Computed values

| compound | space group | functional | remark | direction-averaged optical dielectric constant | mean long-wavelength refractive index |
|---|---|---|---|---|---|
| LiK2Rb3As2 | R-3m | GGA-PBEsol | doubtful | 6.886 | 2.624 |
| Al4B2N4AsP | Cm | GGA-PBEsol | doubtful | 7.201 | 2.683 |